DFT results

Crystal, Symmetry, Functional, Volume [Å³ per atom]
In3BP3As, P3m1, DFT (r2SCAN), 22.9
K₂AgBr₇, I4/mmm, DFT (PBEsol), 33.7
TiCo₄Ge₃, I4/mmm, BEEF-vdW, 12.6
Li₂TlAsS₄, I-42m, PET-OMat-S (machine-learned potential), 23.3